crystal; case; functional; remark; enthalpy at 298 K relative to the separated reactants [kJ/mol]
pre-reactive complex in the gas-phase reaction of MoOCl4 with Si(OH)(OSiH3)3 to form MoO(OSi(OSiH3)3)Cl3 and HCl; "singlet; second reactant: a molecular model of a lone silanol; surface modeled: silica"; PW6B95-D3(BJ)//ωB97X-D3(BJ); not checked against measurements; -74.4
reaction intermediate of CuI + BH3 → CuH + BH2I (ligand exchange, gas phase); singlet, with both the old and the new bonds, off the path; PBE0-D3(BJ)//ωB97X-D3(BJ); not checked against measurements; -100.8
reactant complex of the gas-phase ligand exchange Cu(acac)2 + Zn(C2H5)2 → Cu(C2H5)(acac) + Zn(C2H5)(acac); "doublet; acac: acetylacetonate"; r2SCAN-D4//ωB97X-D3(BJ); not checked against measurements; -66.7
reactant complex of the gas-phase reaction HfCpCl3 + cyclo[NHSiH2NHSiH2] → Hf(NHSiH2NHSiH2Cl)CpCl2; "singlet; second reactant: a molecular model of a silazane ring of two Si; surface modeled: silicon nitride"; PW6B95-D3(BJ)//ωB97X-D3(BJ); "not checked against measurements; a structure keeps a stray imaginary mode"; -65.9
product complex of the gas-phase ligand exchange Ni(acac)2 + AlCl3 → Ni(acac)Cl + Al(acac)Cl2; "triplet; acac: acetylacetonate"; ωB97M-V//ωB97X-D3(BJ); "not checked against measurements; a ground state's spin is unsure"; -198.7
exit-channel complex of the gas-phase TiF4 + AlH(CH3)2 → TiHF3 + Al(CH3)2F ligand exchange; singlet; PBE0-D3(BJ)//ωB97X-D3(BJ); not checked against measurements; -106.3
entrance-channel complex of the gas-phase RhCl(CO)2 + SiH2Cl2 → Rh(SiH2Cl)Cl2(CO)2 oxidative addition; singlet; PBE0-D3(BJ)//ωB97X-D3(BJ); not checked against measurements; -78.0
the reactant complex of the gas-phase reaction Al(CH3CH(CH3)O)(CH3)2 + cyclo[NHSiH2NHSiH2] → Al(cyclo[NSiH2NHSiH2])(CH3CH(CH3)O)(CH3) + CH4; "singlet; second reactant: a molecular model of a silazane ring of two Si; surface modeled: silicon nitride"; PBE0-D3(BJ)//ωB97X-D3(BJ); "not checked against measurements; a structure keeps a stray imaginary mode"; -94.4
post-reaction complex of the abstraction RhCl3 + H → RhCl2 + HCl in the gas phase; doublet; r2SCAN-D4//ωB97X-D3(BJ); "not checked against measurements; a ground state's spin is unsure"; -220.9
association complex formed by Al(C2H5)3 and SiH2Cl2 in the gas phase before they exchange ligands to yield Al(C2H5)2Cl and SiH2ClCH2CH3; singlet; r2SCAN-D4//ωB97X-D3(BJ); not checked against measurements; -24.5
reaction intermediate of AlF3 + TiCl4 → AlClF2 + TiCl3F (ligand exchange, gas phase); singlet, with both the old and the new bonds; r2SCAN-D4//ωB97X-D3(BJ); not checked against measurements; -95.7
reactant-side complex along the gas-phase abstraction path from RuCl2(CO)3 + SiH3 to RuCl(CO)3 + SiH3Cl; doublet; PBE0-D3(BJ)//ωB97X-D3(BJ); not checked against measurements; -98.7
product complex of the gas-phase reaction Ti(N(CH3)2)4 + C6H5OH → Ti(OC6H5)(N(CH3)2)3 + HN(CH3)2; "singlet; second reactant: a molecular model of a phenolic hydroxyl; surface modeled: an oxidised carbon mask, or a resist"; PW6B95-D3(BJ)//ωB97X-D3(BJ); not checked against measurements; -117.0
reactant complex of the gas-phase oxidative addition Rh(Me-amd)(CO) + H2O → RhH(Me-amd)(OH)(CO); "singlet; Me-amd: N,N'-dimethylacetamidinate"; r2SCAN-D4//ωB97X-D3(BJ); not checked against measurements; -88.8
association complex formed by AlF3 and SiCl4 in the gas phase before they exchange ligands to yield AlClF2 and SiCl3F; singlet; r2SCAN-D4//ωB97X-D3(BJ); not checked against measurements; -44.0
the reactant complex of the gas-phase ligand exchange PtF6 + Al(CH3)3 → Pt(CH3)F5 + Al(CH3)2F; triplet; ωB97M-V//ωB97X-D3(BJ); "not checked against measurements; strong spin-orbit coupling is left out"; -479.0